Calculated properties

Cd3SSe2 in Cc, No. 9
functional: PBE+D3(BJ)
computed band gap: 0.63 eV